With r²SCAN+rVV10, we obtain for Ag1 Cd1 Cu1 Se4 Sn1 (213) (I-4) a surface energy σ of 0.56 J/m2.
With r²SCAN+rVV10, we obtain for F64 Sb1 Si15 (110) (P-43m) a surface energy σ of 0.09 J/m2.
Calculations on Ga2 N1 Ta3 (310) (P4132) with r²SCAN yield a surface energy σ of 2.10 J/m2.
Calculations on orthorhombic Sr2SiO4 (013) with r²SCAN yield a surface energy σ of 0.99 J/m2.
Calculations on Au2 Ba1 Ga2 (101) (Pnma) with r²SCAN yield a surface energy σ of 0.72 J/m2.
Calculations on As1 B15 Cu16 Se32 (102) (I-4) with r²SCAN (remark: may be polar) yield a surface energy σ of 0.27 J/m2.
Calculations on Mo1 O2 Pb1 (001) (C2/m) with r²SCAN yield a surface energy σ of 0.37 J/m2.
With GGA-PBEsol, we obtain for Co1 Ge3 La3 (20-1) (C2/m) (no spin) a surface energy σ of 0.65 J/m2.
With r²SCAN, we obtain for the (30-32) surface of Nb2AlB6 (P6/mmm) a surface energy σ of 1.80 J/m2.
Calculations on Al1 Cd1 Cu1 S3 (101) (C2221) with r²SCAN yield a surface energy σ of 0.56 J/m2.
Calculations on Bi7 Ni8 W1 Y8 (101) (F-43m) with r²SCAN yield a surface energy σ of 1.25 J/m2.
With r²SCAN+rVV10, we obtain for As1 Cs1 Eu1 S3 (111) (P21/c) a surface energy σ of 0.39 J/m2.